First-principles data

LDA gives Mg₂Zn₂SiGeO₈ (space group Cm, monoclinic) (remark: doubtful: it includes the strain energy of another functional's geometry) an energy of mixing from MgZnSiO4 and MgZnGeO4 in the Cm structure of 1.252 meV/atom.